InCr(BF4)2 (C2/m) by r2SCAN+U → highest spin moment in any atom-centred sphere 3.63 μB
As4 Co2 Hf2 Pd2 Zr1 (Pm, monoclinic) by r2SCAN → highest spin moment in any atom-centred sphere 0.97 μB